Simulation summary

compound; space group; theory; remark; ΔHf [eV/atom]
PbAg2SiSe2Te2; C2; r²SCAN; -; -0.29
CoPd2Ti; P4/mmm; RPA@PBEsol; doubtful: it includes the strain energy of another functional's geometry; -0.47
CuInSe; R-3m; vdW-DF-cx; doubtful: it includes the strain energy of another functional's geometry; 0.15
TlRbSn2O3; R-3m; HSE06; -; -1.19
ordered In0.75Al0.25P0.5As0.5; Cmm2; HSE06; -; -0.42
SnLi2Ni5; I4/mmm; HSE06; -; 0.01
Sc4CAs2; I4/mmm; WC; -; -1.06
CaTiS3 (calcium titanium sulfide); Pm-3m; r²SCAN; -; -1.59